Calculated properties

Zr (space group P63/mmc, No. 194), vacancy-mediated Be diffusion, on Zr's site, paired with a vacancy of Zr by r2SCAN -> magnetic moment of Be (at the transition state) 0 μB, relaxation volume (at the transition state) -19.3 Å³, shortest Be-Zr distance (at the transition state) 2.67 Å